Calculated properties

Q: What does hybrid DFT (HSE06) give for SiF (P-3m1, no. 164)?
A: The calculated smallest direct band-gap energy Eg,dir is 1.30 eV.

Task: estimate the hybrid DFT (HSE06) result for Cs₂LiBiO₃ (Pnma, no. 62).
Answer: calculated smallest direct band-gap energy Eg,dir 3.67 eV, calculated band-gap energy (incl. SOC) 3.66 eV, calculated density 5.00 g cm⁻³ and ΔE vs. competing phases 53 meV/atom